DFT results

revPBE predicts that ScBiO2Se (I4mm) has a mean electron mass of 0.32 electron masses.
r2SCAN+D3(BJ) predicts that H4ScNF4 (#140) (external pressure of 6 GPa) (remark: doubtful) has a mean electron mass of 0.97 electron masses.
PBEsol predicts that Na3LiS4 (#164) ((0001) in-plane biaxial strain of +1.2%) has a mean electron mass of 0.73 electron masses.
LDA predicts that BiMnS3 (C2/m) (+1.5% biaxial strain in the (010) plane) has a mean electron mass of 0.52 electron masses.
mBJ predicts that HfSn3S8 (#166) (uniaxial strain ∥ [1-100]: -1.5%) has a mean electron mass of 0.47 electron masses.
mBJ gives silver aluminum oxide (#166) a mean electron mass of 0.43 electron masses.
MS2 gives InAl3P2As2 (#6) ((001) in-plane biaxial strain of +1.6%) a mean electron mass of 0.34 electron masses.
r2SCAN+rVV10 gives Mg2AsBr (R3m) a mean electron mass of 0.18 electron masses.
PBEsol predicts that hafnium orthosilicate (#69) ((100) in-plane biaxial strain of +2.4%) has a mean electron mass of 0.84 electron masses.
GLLB-SC gives Mg2SSe (P3m1) a mean electron mass of 0.28 electron masses.
r2SCAN gives Mg4ZnCdO6 (Pm) (+0.5% biaxial strain in the (001) plane) a mean electron mass of 0.31 electron masses.
GLLB-SC predicts that sodium bismuthate(V) (#148) (cell parameters taken from NaNbO3) has a mean electron mass of 0.52 electron masses.